CuSe (P$\bar{3}$m1, no. 164) by r²SCAN -> bulk elastic modulus 74 GPa
TaNb3C4 (Cmmm) by r²SCAN -> bulk elastic modulus 319 GPa
Ni4ZnAl2Ge (I4/mmm) by r²SCAN -> bulk elastic modulus 177 GPa
W3Mo (Fm-3m) by r²SCAN -> bulk elastic modulus 309 GPa
NaCuO2 (Pmmn) by r2SCAN+U -> bulk elastic modulus 73 GPa
B$_{2}$ReTa$_{2}$ (P4/mbm, no. 127) by r²SCAN -> bulk elastic modulus 321 GPa
AlO$_{2}$Pd (R$\bar{3}$m, no. 166) by r²SCAN -> bulk elastic modulus 207 GPa
CuLi$_{2}$S$_{2}$Se$_{2}$V (P2, no. 3) by r²SCAN -> bulk elastic modulus 17 GPa